PtCuF4 [C2/m], on the lattice of PtAgF4; DFT (PBEsol); mean nearest-neighbour distance: 1.965 Å; mean distance between the copper site and the 6 closest atoms: 2.220 Å